| formula | symmetry | case | functional | remark | result |
|---|---|---|---|---|---|
| Ga3AlP4 | P-43m | Ti on Al's site, an ordered alloy | G0W0@r2SCAN + r2SCAN relaxation energies | less sure for a partly filled d or f shell; not converged with the cell's size; not checked against measurements | (1+/0) CTL above the VBM 1.22 eV |
| hexagonal La$_2$O$_3$ | #164 | Cr$_{\mathrm{La}}$, net magnetization 3 μB (q = 0), 4 μB (q = -1) | HISS | this method missed its lab check | (0/1-) CTL above the VBM 3.35 eV; (0/1-) CTL below the CBM 2.54 eV |